When a (1 0 0)-oriented surface of In$_{2}$AgPSe$_{2}$ (I$\bar{4}$m2) (8.4 Å thin film) is calculated with PBEsol, the work function φ is 4.7 eV.
When a (11$\bar{2}$0)-oriented surface of Ni$_{2}$TiHfSi$_{2}$ (R3m) (9.9 Å thin film) is calculated with GAM, the work function φ is 4.0 eV.
When a (1 0 1)-oriented surface of Ga$_{2}$Nb$_{2}$Ti (P4/mbm) (12.4 Å thin film) is calculated with r2SCAN, the work function φ is 3.9 eV.
When the (11-20) surface of BaRh2Sb (R-3m) (6.7 Å film) is calculated with r2SCAN, the work function φ is 3.4 eV.